Hf₂Co₂Zn (Immm), (010) surface plane, 10.3-Å-thick slab by mBEEF (remark: doubtful: it includes the strain energy of another functional's geometry) => E_surf 2.10 J/m^2
Hf₂TiMoN₂ (Amm2), (010) surface plane, 3.7-Å-thick slab by DFT-PBEsol => E_surf 2.75 J/m^2
MoPt (P4/mmm), (101) surface, 4.5 Å film by BEEF-vdW => E_surf 2.08 J/m^2
MgRhCuSn (F-43m), (110) surface, 8.9 Å film by BEEF-vdW (remark: doubtful: it includes the strain energy of another functional's geometry) => E_surf 0.88 J/m^2
Pb₄SnS₄Se (Imm2), (010) surface plane, 8.9-Å-thick slab by PET-OMat-S (machine-learned potential) => E_surf 0.20 J/m^2
Mg5Ga2 (C2/c), (001) surface, 6.8 Å film by DFT-PBEsol => E_surf 0.80 J/m^2
ZnVO₃ (P1̄), (001) surface plane, 19.9-Å-thick slab by r²SCAN+rVV10 (remark: doubtful: it includes the strain energy of another functional's geometry) => E_surf 0.65 J/m^2
PdNi₇ (R3̄m), (112̄0) surface plane, 6.3-Å-thick slab by PET-OMat-S (machine-learned potential) => E_surf 2.11 J/m^2
Mg₄Y₃Cu₂ (C2/m), (100) surface plane, 7.7-Å-thick slab by MS1 (remark: doubtful: it includes the strain energy of another functional's geometry) => E_surf 0.94 J/m^2
AgCu₄Zn₅ (P4/mmm), (101) surface plane, 11.2-Å-thick slab by DFT-HSE06 (remark: doubtful: it includes the strain energy of another functional's geometry) => E_surf 1.24 J/m^2
Zn₂SeTe (Cm), (010) surface plane, 6.2-Å-thick slab by DFT-PBEsol => E_surf 0.37 J/m^2
IrPTe (P213), (001) surface, 15.1 Å film by DFT (LDA) (remark: doubtful: it includes the strain energy of another functional's geometry) => E_surf 1.43 J/m^2
CaSn₂Bi₂ (R3̄m), (101̄1) surface plane, 11.6-Å-thick slab by DFT (LDA) (remark: doubtful: it includes the strain energy of another functional's geometry) => E_surf 0.84 J/m^2
Pd₅Zn₂Al (I4/mmm), (100) surface plane, 4.0-Å-thick slab by PET-OMat-S (machine-learned potential) => E_surf 1.27 J/m^2
HfZr₂Cr₂N₅ (C2/m), (100) surface plane, 10.4-Å-thick slab by DFT-PBEsol => E_surf 1.79 J/m^2
Ti₂IrGe₂ (P4/mnc), (100) surface plane, 12.8-Å-thick slab by PET-OMat-S (machine-learned potential) => E_surf 1.40 J/m^2
V2W7 (P-3m1), (10-10) surface, 3.8 Å film by DFT-PBEsol => E_surf 3.60 J/m^2
Ti5MnPt6 (Immm), (001) surface, 11.8 Å film by r²SCAN+rVV10 (remark: doubtful: it includes the strain energy of another functional's geometry) => E_surf 2.58 J/m^2
TiSi (Cmmm), (100) surface plane, 5.4-Å-thick slab by DFT-PBEsol => E_surf 1.81 J/m^2
Ti₃Ge (Cmcm), (110) surface plane, 10.0-Å-thick slab by DFT-HSE06 (remark: doubtful: it includes the strain energy of another functional's geometry) => E_surf 2.29 J/m^2
CsRb₄F₅ (C2/m), (010) surface plane, 6.0-Å-thick slab by MACE-MPA-0 (machine-learned potential) => E_surf 0.38 J/m^2
RbK5As2 (P3m1), (11-20) surface, 14.4 Å film by DFT-PBEsol => E_surf 0.25 J/m^2
Rh4InSe8 (F-43m), (001) surface, 15.8 Å film by DFT-PBEsol => E_surf 0.39 J/m^2
Ta₂RuN₃ (P6̄2m), (101̄0) surface plane, 4.4-Å-thick slab by DFT-r2SCAN => E_surf 3.36 J/m^2